formula; symmetry; case; method; vacuum work function [eV]
ZrTiC; C2/m; (110) surface, 12.2 Å film; SOGGA; 3.02